crystal, case, method, remark, result
wurtzite AlN co-doped with Be (12.5% of cation sites) and Ti (12.5% of cation sites), "stress-free, one quasi-random Al36Be6Ti6N48 cell", HSE06, the same calculation in r2SCAN+rVV10 missed its lab check, "high-frequency relative permittivity ε_∞ perpendicular to c 4.67; ε_∞,∥ 4.95"
CH3N(CH3)CH2CN(CH3)CH3 adsorbed on Ni(111), -, rev-vdW-DF2, -, "q_ads (Bader) -0.25 e; ΔWF on adsorption, 0.85 nm² per adsorbate -1.90 eV; maximum harmonic vibrational wavenumber of the adsorbate 3004 cm^-1"